Simulation summary

When nickel selenide (NiSe) (space group R3m, #160) is calculated with LAK, the calculated band gap is 0.00 eV.
When tantalum tungsten molybdenum arsenide (TaWMo₂As₄) (space group Pmm2, #25) is calculated with r2SCAN, the formation energy is -0.26 eV per atom.
When cesium tin lead chloride (Cs₂SnPbCl₆) (space group P4/mmm, #123) (1:1 superlattice) is calculated with PBEsol, the volume is 34.7 Å³ per atom.
We ran PBE on CdAlGaS4 (space group P2) (2 + 2 superlattice) (remark: doubtful) and found that its hole mass (harmonic mean over directions) is 1.411 m_e.